Calculated properties

TASK on r2SCAN+rVV10 geometries predicts that HfS2(P-3m1):N_S 5.56%, 1.7×10²¹ cm⁻³ (bulk layered material, ordered neutral dopants, lattice constants fixed at pristine r2SCAN+rVV10 values, SOC neglected) (remark: the same calculation in HSE06 missed its lab check) has an optical effective mass along c of the undoped host in the rigid-band approximation at the same hole concentration of 0.657 m₀ and an optical (conductivity) effective mass of holes normal to the c axis (undoped host, RBA, same carrier density) of 1.23 m₀.

transition-state theory on HSE06-D3(BJ)//r2SCAN+rVV10 gives the etch step H(g) → H (on the site's own C), with the surface's Si-C (the named bond) parted, which frees CH4 (the first reaction of H• near the C-Si back bond of (*Si)CH3; once the site has reacted with 2 H2) on 4H-SiC(000-1) slab whose top-layer C atoms are each capped with a single H (0.98 nm² supercell) (remark: this method missed its lab check on barriers; another bond may react more easily; on the hexagonally stacked one of this polytype's two terraces; semilocal DFT tends to lower or remove radicals' barriers) a log10(r/s⁻¹) for barrier crossing per vacant site from the gas at 1 Torr and 25 °C of -0.3, a log10(r/s⁻¹) for barrier crossing per vacant site from the gas at 1 Torr and 250 °C of 2.1 and a log10(r/s⁻¹) for barrier crossing per vacant site from the gas at 1 Torr and 600 °C of 3.5.

r2SCAN+rVV10 predicts that an NbOI2-type monolayer of NbOClI (Cl above, I below) (relaxed from a polar start) has a lattice parameter along the M–O–M chain direction of 3.877 Å, a halogen-bridged-axis lattice constant of 7.149 Å and a M–M bond alternation across the halogen bridges, long minus short of 1.086 Å.

r2SCAN+rVV10 predicts that the reaction SiH3(NiPr2) → SiH3* + NiPr2* (dissociative adsorption) on bare HfO2(-111) (monoclinic) (1.31 nm² surface cell) has a TS bond length of the new Si-O bond of 1.66 Å, a TS bond length of the new N-Hf bond of 2.21 Å and a saddle-point distance R(Si···N) of the bond broken in the reaction of 2.58 Å.

PW6B95-D3(BJ)//ωB97X-D3(BJ) gives the pre-reaction complex of the gas-phase protolysis IrF6 + (CH3)2NNH2 → Ir(CH3N(CH3)NH)F5 + HF (quartet state) (remark: not checked against measurements; strong spin-orbit coupling is left out) a ΔH_298 with respect to the isolated reactants of -229.8 kJ/mol.

r2SCAN on r2SCAN+rVV10 geometries predicts that a surface Mo atom (bonded to 10 Mo, and to 2 C and Hf of the adsorbate; 0.3 Å above the adsorbate-free surface's top heavy atom) beside intact adsorbed HfCp(NMe2)3 on bare Mo(110) surface (adsorbed at an areal density of 0.89/nm²) (remark: partly dissociated, with a bond stretched by over 18%) has a Mo Bader charge (ground state) of 0.31 e and a Bader charge on core-ionised Mo, counting the hole's positive charge of -0.16 e.

LAK with a full core hole on r2SCAN geometries gives an O atom (neighbours Ga at 1.89 Å (which has 4 O), In at 2.22 Å (6 O), Zn at 2.25 Å (5 O), In at 2.46 Å (6 O), In at 2.54 Å (4 O); 3.01 Å from the defect) at an O vacancy (charge 0; the missing O was bonded to 1 In, 1 Ga and 1 Zn; nearest metals In at 1.8 Å, Ga at 2.5 Å, Zn at 2.6 Å, Zn at 2.7 Å and In at 3.3 Å) in a-In–Ga–Zn–O with cation ratio In:Ga:Zn = 3:2:1 (convolved with a 1 eV broadening function, energies calibrated on the observed peak of ZnO) (remark: not checked against measurements; a learned potential made the glass; it may ionize in a larger cell) a σ_peak (O K-edge absorption, 1st of 4 peaks) of 0.77 Mb, an O K-edge XAS peak cross-section (peak 2 of 4) of 0.85 Mb, a photoabsorption cross-section σ at the 3rd of 4 O K-edge peaks of 0.75 Mb and an O K-edge absorption cross section at the 4th of 4 peaks of 0.54 Mb.

RPBE//rev-vdW-DF2 predicts that CHOH adsorbed on Rh(111) precovered with 2.5 Me-amd per nm² (1.57 nm² cell, Me-amd: N,N'-dimethylacetamidinate) (remark: the same calculation in rev-vdW-DF2 missed its lab check on clean surfaces) has a ΔEf (vs. CH4(g), H2O(g), H2(g)) of 1.99 eV.

r2SCAN predicts that an O atom (bonded to 2 Ga and 1 Zn; 2.48 Å from the defect) at an O vacancy holding two H (charge +2; as one H on metal and a hydroxyl; the missing O was bonded to 2 Ga and 1 Zn; nearest metals Ga at 1.7 Å, Zn at 2.0 Å, Ga at 2.5 Å, Zn at 2.9 Å and Ga at 3.1 Å) in amorphous GaZnO_x (Ga/Zn = 2/1) (remark: not checked against measurements; a learned potential made the glass; includes a lasting rearrangement of the glass; without the cell's charged background, about 0.2 eV higher per unit of positive charge; with the core hole its sign may differ) has an initial-state O 1s binding energy relative to the average for oxygen in the defect-free film of -0.13 eV and an initial-state chemical shift of the O 1s XPS binding energy from the same atom's defect-free value of 0.05 eV.

r2SCAN+rVV10 gives antipolar orthorhombic (Pbca) ZrO2 doped with 6.25 cat.% Er, charge-compensated by oxygen vacancies on 1.56% of the O sites (in-plane lattice fixed to the polar phase's (001) plane at 0% biaxial strain, most stable orientation of this phase, one Zr30Er2O63 special quasirandom structure) an average volume per cation of 33.87 Å^3 and a half the trace of the in-plane stress tensor (tensile positive) of -1.0 GPa.

HSE06 gives the Sn-S pair (Sn(Si)–S(Si)) in diamond cubic silicon (charge +1, spin 1/2, about C3v symmetry, nucleus: Si with 4 Si at 2.35 to 2.36 Å, 3.86 Å from the atom with the most spin, mean of 3 alike) (remark: probably depends on the cell's size; the isotropic part lacks core polarization) a weakest principal silicon-29 hyperfine coupling of -6.33 MHz, a median-magnitude eigenvalue of A(²⁹Si) of -6.58 MHz and a ²⁹Si A-tensor eigenvalue of greatest magnitude of -8.06 MHz.

BEEF-vdW on rev-vdW-DF2 geometries predicts that an ordered monolayer of the thiol C12H10S (R-SH → RS* + ½ H2, R = biphenyl-4-yl) on clean iridium (111) surface (surface density 5.24 molecules per nm², 2 in each cell) (remark: not checked against measurements; a thicker slab probably binds a little more strongly) has an energy change per molecule on reaction of the gas with the uncoated surface (negative if energy is released) of -1.05 eV.

a mean-field microkinetic model on rev-vdW-DF2 (worse than guessing on published processes) predicts that thermal ALD of Mo3Si on Si-terminated Mo3Si(110) from Mo((CH3)3CN)2(N(CH3)2)2, then SiH3Cl (doses: 10 Pa for 2 s then 100 Pa for 10 s, with 5 s purges) (remark: this model missed its lab check; growth from the precursor alone may be false; the model has no sink for the precursor's carbon, so any that stays limits growth; some by-products' volatility is assumed; saturation is unsure, as dense layers rebuild the surface; unlimited, CVD-like growth from an endless supply of gas, off the film's composition, with solid C favoured; the precursor alone deposits more if its residues can form a compound) has a net Mo deposition per ALD cycle at 400 °C of 87 atoms/nm² and a net Si deposition per ALD cycle at 400 °C of 170 atoms/nm².

r2SCAN predicts that the P interstitial (P(i)) in W (tungsten) (space group Pm-3n, #223) (energetically preferred site, P with 5 neighboring W) has a Bader charge on P of -1.02 e and a Bader atomic volume of phosphorus of 13.1 Å^3.

DD-PBE0 on HSE06 geometries gives the Zr-Fe pair (Zr(Ga)–Fe(Ga)) in beta-gallium(III) oxide (space group C2/m, #12) (charge +1, spin 5/2, on the Ga site with 6 O at a mean 2.00 Å and the Ga site with 6 O at a mean 2.00 Å, about C1 symmetry, nucleus: Zr with 6 O at 2.01 to 2.17 Å, part of the defect, 3.13 Å from the atom with the most spin) (remark: hardly checked against measurements for such a metal; the isotropic part is numerically unsure by about 3 MHz; the isotropic part lacks core polarization) a ⁹¹Zr Fermi contact term A_iso of -1.18 MHz.

HSE06 predicts that the S-B pair (S(N)–B(Ga)) in wurtzite gallium nitride (space group P6_3mc, #186) (lowest-energy configuration for each charge state) (remark: not checked against measurements) has a hydrostatic strain-induced shift in formation energy for charge state q = +1 at ΔV/V = -1.5%, with EF at the valence band maximum of -5 meV, a hydrostatic strain-induced shift in formation energy for charge state q = +1 at ΔV/V = +1.5%, with EF at the valence band maximum of 3 meV, a change in defect formation energy at -2% biaxial strain in the (001) plane for charge state +1, with the Fermi level at the VBM of 82 meV, a change in defect formation energy at +2% biaxial strain in the (001) plane for charge state +1, with the Fermi level at the VBM of 43 meV, a formation enthalpy change of the defect in charge state +1 with uniaxial loading along [100] to -1% strain, preferred orientation, Fermi energy at the valence-band edge of 8 meV and a formation enthalpy change of the defect in charge state +1 with uniaxial loading along [100] to +1% strain, preferred orientation, Fermi energy at the valence-band edge of -1 meV.

binary-encounter-Bethe (BEB) theory on G0W0 levels//ωB97X-D3(BJ) predicts that gaseous SiCl(NH2)3 (name: triaminochlorosilane) (remark: not checked against measurements) has a total electron-impact ionization cross section at 70 eV of 14.8 Å², a total electron-impact ionization cross section at 100 eV of 14.4 Å², a total electron-impact ionization cross section at 200 eV of 11.3 Å², a total electron-impact ionization cross section at 500 eV of 6.61 Å² and a total electron-impact ionization cross section at 1000 eV of 3.99 Å².

r2SCAN gives migration of the Sb interstitial in Pd2Si (palladium silicide) (space group P-62m, #189) a net Bader charge of the Sb atom in the transition state of 0.36 e, a local magnetic moment on Sb in the transition state of 0 Bohr magnetons, a relaxation volume ΔV_rel at the transition state of 38.1 Å^3, a shortest Sb–Si separation in the transition-state geometry of 2.47 Å and a shortest Sb–Pd separation in the transition-state geometry of 2.54 Å.

r2SCAN+rVV10 gives RuO4 on Si0.5Ge0.5(100) where every dimer has OH on its Si atom and H on its Ge atom, these alternating sides along the row (coverage 0.82 per nm², reacted: split into RuO2 (on Ge and Si), O (on Si) and O (on Ge and Si), 2 Ru-O bonds opened) (remark: not checked against measurements; one random arrangement of the alloy; other products may be lower) an adsorption energy of the reacted state relative to the gas-phase molecule (negative if exothermic) of -6.95 eV.

RPBE on r2SCAN geometries gives an Y substitutional on Ta (Y(Ta)) in TaN (tantalum nitride) (space group P-62m, #189) (lowest-energy inequivalent site) (remark: not checked against measurements; may not be converged with the cell's size) a solution energy of Y relative to bulk Y and bulk Ta of -0.57 eV.

r2SCAN predicts that an O vacancy with added H and Cl near the interface of Si4O5N2 on Si(001) (distance from interface 1 into the amorphous Si4O5N2: 0.3 Å) (remark: one site in one model; its depth differs with its charge; not checked against measurements) has a passivation reaction energy (negative if exothermic) exchanging atoms with H2 molecules and Cl2 molecules at a Fermi level at mid-gap of Si of -1.74 eV and a passivation reaction energy (negative if exothermic) from HCl (Fermi level at mid-gap of Si) of -0.77 eV.

r2SCAN gives the Ga-C pair (Ga(In)–C(O)) in c-indium(III) oxide (charge +4, C1 symmetry, further mode above the host's phonon bands: the highest of 5 calculated, largest on an O with 4 In as neighbours) (remark: the defect has a further local mode, which wasn't calculated) a harmonic vibrational frequency of 1518 cm-1.

rev-vdW-DF2 predicts that the band of the Si-O stretch of O bonded to Ga and Si (one mode per cell) at the reacting site before the step O-H* + O-Si(SiCl3)Cl2* → (O)2Si(SiCl3)Cl* + HCl (earlier: Si2Cl6 binds at O-H and loses Cl as HCl; SiCl3 = trichlorosilyl) on amorphous InGaZnO4 with 6.9 OH per nm² (1.2 nm² cell) (remark: such values missed their lab check in r2SCAN+rVV10; one small patch, and a learned potential made the glass) has a harmonic frequency of 1001 cm-1.

rev-vdW-DF2 gives the band of the symmetric C-H stretch of CH3 bonded to Hf (one mode per cell) at the reacting site after the step O-H* + HfCp2Me2 → O-Hf(C5H5)2Me* + CH4 on Q³ α-cristobalite SiO2(101) surface (4.9 SiOH nm⁻²) (1.6 nm² supercell) (remark: the product may have lower forms) a bond length averaged over the stretching bonds of 1.106 Å.

HSE06 + one-dimensional multiphonon theory gives a Cr substitutional on Al (Cr(Al)) in wurtzite aluminum nitride (space group P6_3mc, #186) (M_tot = 1 μ_B at q = +2, M_tot = 2 μ_B at q = +1) (remark: depends on where the coupling is taken; such values missed their lab check badly, and real capture can be far faster) a direct NMP hole capture cross section, 300 K, charge state +1 of 2.8e-23 cm², a direct NMP hole capture cross section, 150 K, charge state +1 of 2.9e-24 cm², a direct NMP hole capture cross section, 450 K, charge state +1 of 1e-22 cm², a Cp (300 K, direct multiphonon capture, defect charge q = +1 before capture) of 2.6e-16 cm³/s and a thermal activation energy of σp near 300 K, hole capture by the defect in charge state +1 of 0.08 eV.

PBEsol gives a supported Fe_3 cluster on bare GaAs(110) (not reacted with the substrate) (remark: the same calculation in r2SCAN+rVV10 missed its lab check; an atom lies within the surface; rests on an intact structure that is metastable against reacting with the surface; its magnetic state differs between methods) an energy of the heaped or upright form relative to the flat-lying form of 1.17 eV.

PBEsol predicts that randomly placed Sb atoms on Al sites in Al3Sc (space group Pm-3m) (2.9 per 100 lattice sites, or 4% of the Al sites) has a mass per unit volume of 3.31 g/cm³ and a volume change relative to the perfect crystal with the same number of lattice sites (uncertainty at least 0.5 percentage points) of 1.2 %.

r2SCAN+rVV10 predicts that the reaction B-N + H2 → B-H + H-N of one molecule with one B-N bond in sp²-hybridized amorphous BN (breaking one 1.51 Å bond picked so that both TS and product lie low in energy, where the target B has 3 bonds to N and the outgoing N has 3 to B, the breaking one meeting the others at 105° and 135°) (remark: barely checked against measurements; the glass is a bond-switching model; probably about 0.2 eV too low, to judge by coupled cluster on molecules) has a reaction barrier measured from the free molecule and the empty glass of 1.00 eV and an ETS − E(lowest state of the molecule beside the bond) of 0.92 eV.

r2SCAN predicts that an In atom (bonded to 5 O; 3.58 Å from the defect) at an O vacancy (charge 0; the missing O was bonded to 1 In and 2 Ga; nearest metals Ga at 1.5 Å, Ga at 1.6 Å, In at 2.3 Å, Zn at 2.9 Å and Zn at 2.9 Å) in a-In–Ga–Zn–O with cation ratio In:Ga:Zn = 1:2:1 (remark: not checked against measurements; a learned potential made the glass; with the core hole its sign may differ) has an initial-state In 1s binding energy relative to the average for indium in the defect-free film of -0.12 eV and an initial-state chemical shift of the In 1s XPS binding energy from the same atom's defect-free value of -0.08 eV.

ωB97M-V/SMD//B3LYP-D4 gives the aqueous cleavage of the Si-N bond of SiF3-N(SiH3)2 (a cluster model of silicon nitride) by HF (2 further explicit waters, etchant at 1 mol/L, associative path) (remark: this method missed its lab check) an electronic complexation energy (reactant complex minus separated reactants) of -25.8 kJ/mol, an electronic energy change from the isolated reactants to the first TS (silicon–fluorine bond formation and hydrogen transfer) of -23.1 kJ/mol, an Eel(INT1, adduct) − Eel(separated reactants) of -56.8 kJ/mol, an electronic energy of the second saddle point (2 H transferred) relative to the separated-reactant asymptote of -32.4 kJ/mol, an electronic energy of the second intermediate (adduct) relative to the isolated reactants of -60.7 kJ/mol and an electronic energy of the third transition state (formation of the Si–O bond) with respect to the isolated reactants of -53.8 kJ/mol.

detailed balance with unit sticking on optB88-vdW//rev-vdW-DF2 predicts that BH2N(C(CH3)(NCH3))(CH3)/Co(0001) (remark: the same calculation in rev-vdW-DF2 missed its lab check on binding energies; a lower, chelated state may have been missed) has a desorption rate constant at 300 °C, log10(k/s⁻¹) of -0.6 and a desorption rate constant at 400 °C, log10(k/s⁻¹) of 2.3.

PBEsol ΔSCF on HSE06 geometries gives a Si atom (bonded to 3 Si at 2.34 to 2.40 Å and 1 Al at 2.38 Å; bonded to the added Al; 1.7 Å into the Si from the Si/SiO2 interface at the channel's upper face) at a Si dangling bond (backed by two Si and one O) with Al in place of the Si (charge 0; 0.7 Å into the Si from the Si/SiO2 interface at the channel's upper face) in a stack of HfO2/SiO2/(001) Si heterostructure (remark: atoms' shifts narrowly missed their lab check; one small model of the interface; the frozen core made Si's shifts 12% too large in test molecules) a Si 2p CLS vs. the same atom with the defect absent of -0.23 eV, a ΔEB^initial(Si 2p) vs. the same atom without the defect of -0.18 eV and a core-hole screening contribution to the Si 2p shift with respect to the same atom in the absence of the defect of -0.05 eV.